According to B3LYP-D4/C-PCM with 12 explicit outer waters, the aqueous [VOF₂(OH)₂]²⁻ ion (TBPY-5, S = 1/2) has a mean bond length from V to F of 1.937 Å, a mean bond length from V to oxo of 1.619 Å, a mean bond length from V to hydroxide of 1.934 Å, a number of hydrogen bonds donated to the outer waters of 0.00 and a number of hydrogen bonds accepted from the outer waters of 8.